DFT results

Task: estimate the HSE06 result for interstitial lithium (Li$_{\mathrm{i}}$) in h-boron nitride (remark: a lower state may be missing; this method missed its lab check on levels).
Answer: E$_{ZPL}$ (hole capture, initial charge 0) 5.23 eV, E$_{rel}$ (h⁺ capture at q = 0) 0.84 eV, mean phonon energy E$_{ph}$ for capture of a hole by the 0 charge state 114 meV, Huang–Rhys factor S (lower bound, hole capture, q = 0) 7.3, classical activation energy for non-radiative capture of a hole by the defect with charge 0 5.74 eV and PL band maximum ħω_max for radiative capture of a VBM hole in charge state 0 4.39 eV

Task: estimate the r²SCAN+rVV10 with HSE06 band edges result for interstitial tantalum (Ta$_{\mathrm{i}}$) in aluminium antimonide (remark: a lower state may be missing).
Answer: E$_{ZPL}$ (hole capture, initial charge 0) 1.06 eV, E$_{rel}$ (h⁺ capture at q = 0) 0.13 eV, mean phonon energy E$_{ph}$ for capture of a hole by the 0 charge state 31 meV, Huang–Rhys factor S (lower bound, hole capture, q = 0) 4.1, classical activation energy for non-radiative capture of a hole by the defect with charge 0 1.72 eV and emission FWHM at room temperature for hole capture in charge state 0 0.20 eV

Task: estimate the r²SCAN with HSE06 band edges result for a hydrogen dopant on a nitrogen site (HN) in GaAl$_{7}$N$_{8}$ (Cm, #8) (chemically ordered alloy, 4b position with a first shell of 3 Al and 1 Ga at a mean radius of 1.90 Å).
Answer: E$_{ZPL}$ (hole capture, initial charge 0) 2.89 eV, E$_{rel}$ (h⁺ capture at q = 0) 1.07 eV, mean phonon energy E$_{ph}$ for capture of a hole by the 0 charge state 81 meV, Huang–Rhys factor S (lower bound, hole capture, q = 0) 13.2, classical activation energy for non-radiative capture of a hole by the defect with charge 0 0.77 eV and emission FWHM at room temperature for hole capture in charge state 0 0.72 eV

Q: What does DD-RSH-CAM give for a rhodium dopant on a carbon site (RhC) in 4H-carborundum (Wyckoff 2a site, 4-fold coordinated by Si, mean neighbour distance 1.89 Å) (remark: a charge may not be stable)?
A: The E$_{ZPL}$ (hole capture, initial charge 0) is 2.62 eV, the E$_{rel}$ (h⁺ capture at q = 0) is 0.87 eV, the mean phonon energy E$_{ph}$ for capture of a hole by the 0 charge state is 51 meV, the classical activation energy for non-radiative capture of a hole by the defect with charge 0 is 0.87 eV, the PL band maximum ħω_max for radiative capture of a VBM hole in charge state 0 is 1.74 eV and the emission FWHM at room temperature for hole capture in charge state 0 is 0.57 eV.

Task: estimate the r²SCAN with HSE06 band edges result for interstitial Pt in ZrO2 (P42/nmc) (remark: a lower state may be missing; an unsure finite-size correction).
Answer: zero-phonon transition energy for electron capture by the q = +4 defect 2.88 eV, lattice relaxation energy for electron capture by the +4 charge state 1.57 eV, mean energy of the phonons coupled to electron capture by a center of charge +4 64 meV, lower-bound estimate of the Huang–Rhys parameter S for electron trapping in charge state +4 24.3, classical activation energy for non-radiative electron capture by a centre of charge +4 0.27 eV and luminescence band width at room temperature for capture of an electron by the defect with charge +4 0.81 eV

Task: estimate the DD-RSH-CAM result for a manganese dopant on a tungsten site (MnW) in 2H-tungsten(IV) selenide (P6$_{3}$/mmc, #194) (remark: this method missed its lab check on levels).
Answer: zero-phonon transition energy for electron capture by the q = 0 defect 0.90 eV, lattice relaxation energy for electron capture by the 0 charge state 0.05 eV, E$_{em}$ (radiative e⁻ capture, initial charge 0) 0.84 eV and luminescence band width at room temperature for capture of an electron by the defect with charge 0 0.13 eV

Task: estimate the r²SCAN with HSE06 band edges result for a titanium dopant on a gallium site (TiGa) in gallium monophosphide (remark: this method missed its lab check on levels).
Answer: zero-phonon transition energy for electron capture by the q = +1 defect 1.43 eV, lattice relaxation energy for electron capture by the +1 charge state 0.13 eV, mean energy of the phonons coupled to electron capture by a center of charge +1 33 meV, lower-bound estimate of the Huang–Rhys parameter S for electron trapping in charge state +1 4.0, classical activation energy for non-radiative electron capture by a centre of charge +1 3.19 eV and luminescence band width at room temperature for capture of an electron by the defect with charge +1 0.21 eV

Task: estimate the DD-RSH-CAM result for a sodium dopant on a tungsten site (NaW) in 2H-tungsten(IV) sulfide (P6$_{3}$/mmc, #194).
Answer: E$_{ZPL}$ (hole capture, initial charge -2) 1.00 eV, E$_{rel}$ (h⁺ capture at q = -2) 0.04 eV, PL band maximum ħω_max for radiative capture of a VBM hole in charge state -2 0.96 eV and emission FWHM at room temperature for hole capture in charge state -2 0.11 eV

Q: What does HSE06 give for scandium on a lattice site (ScC) in diamond (carbon) (remark: not checked against measurements)?
A: The zero-phonon transition energy for electron capture by the q = 0 defect is 3.29 eV, the lattice relaxation energy for electron capture by the 0 charge state is 0.33 eV, the mean energy of the phonons coupled to electron capture by a center of charge 0 is 82 meV, the classical activation energy for non-radiative electron capture by a centre of charge 0 is 6.63 eV, the E$_{em}$ (radiative e⁻ capture, initial charge 0) is 2.96 eV and the luminescence band width at room temperature for capture of an electron by the defect with charge 0 is 0.40 eV.

Q: What does DD-RSH-CAM give for interstitial Ta in α-SnO (P4/nmm) (remark: an unsure finite-size correction; a lower state may be missing; a charge may not be stable; this method missed its lab check on levels)?
A: The E$_{ZPL}$ (hole capture, initial charge +1) is 0.28 eV.

Q: What does DD-RSH-CAM give for interstitial chromium (Cr$_{\mathrm{i}}$) in IGZO (R3m, #160) (remark: a lower state may be missing; the guest may have taken a host atom's site; this method missed its lab check on levels)?
A: The zero-phonon transition energy for electron capture by the q = +4 defect is 3.25 eV, the lattice relaxation energy for electron capture by the +4 charge state is 1.61 eV, the E$_{em}$ (radiative e⁻ capture, initial charge +4) is 1.64 eV and the luminescence band width at room temperature for capture of an electron by the defect with charge +4 is 0.88 eV.

Q: What does HSE06 give for a titanium dopant on a molybdenum site (TiMo) in 3R-molybdenum(IV) sulfide (R3m, #160) (remark: this method missed its lab check on levels)?
A: The zero-phonon transition energy for electron capture by the q = -1 defect is 0.75 eV, the lattice relaxation energy for electron capture by the -1 charge state is 0.02 eV, the E$_{em}$ (radiative e⁻ capture, initial charge -1) is 0.73 eV and the luminescence band width at room temperature for capture of an electron by the defect with charge -1 is 0.08 eV.

Task: estimate the HSE06 result for interstitial Ta in alpha-Al2O3 (R-3c) (remark: a lower state may be missing; the guest may have taken a host atom's site; this method missed its lab check on levels).
Answer: E$_{ZPL}$ (hole capture, initial charge +3) 4.29 eV, E$_{rel}$ (h⁺ capture at q = +3) 2.08 eV, PL band maximum ħω_max for radiative capture of a VBM hole in charge state +3 2.21 eV and emission FWHM at room temperature for hole capture in charge state +3 0.91 eV

Task: estimate the HSE06 result for interstitial boron (B$_{\mathrm{i}}$) in YAl$_{3}$N$_{4}$ (Cm, #8) (chemically ordered alloy) (remark: a lower state may be missing; a charge may not be stable; this method missed its lab check on levels).
Answer: E$_{ZPL}$ (hole capture, initial charge 0) 3.13 eV, E$_{rel}$ (h⁺ capture at q = 0) 1.20 eV, mean phonon energy E$_{ph}$ for capture of a hole by the 0 charge state 84 meV, Huang–Rhys factor S (lower bound, hole capture, q = 0) 14.2, classical activation energy for non-radiative capture of a hole by the defect with charge 0 0.78 eV and PL band maximum ħω_max for radiative capture of a VBM hole in charge state 0 1.94 eV

Q: What does HSE06 give for a silver dopant on a gallium site (AgGa) in corundum-type gallia?
A: The E$_{ZPL}$ (hole capture, initial charge -1) is 2.40 eV, the E$_{rel}$ (h⁺ capture at q = -1) is 0.96 eV, the mean phonon energy E$_{ph}$ for capture of a hole by the -1 charge state is 56 meV, the Huang–Rhys factor S (lower bound, hole capture, q = -1) is 17.1, the classical activation energy for non-radiative capture of a hole by the defect with charge -1 is 0.55 eV and the PL band maximum ħω_max for radiative capture of a VBM hole in charge state -1 is 1.45 eV.

Task: estimate the HSE06 result for a titanium dopant on an indium site (TiIn) in indium monophosphide (remark: this method missed its lab check on levels).
Answer: zero-phonon transition energy for electron capture by the q = +1 defect 0.85 eV, lattice relaxation energy for electron capture by the +1 charge state 0.19 eV, mean energy of the phonons coupled to electron capture by a center of charge +1 35 meV, lower-bound estimate of the Huang–Rhys parameter S for electron trapping in charge state +1 5.4, classical activation energy for non-radiative electron capture by a centre of charge +1 0.58 eV and E$_{em}$ (radiative e⁻ capture, initial charge +1) 0.66 eV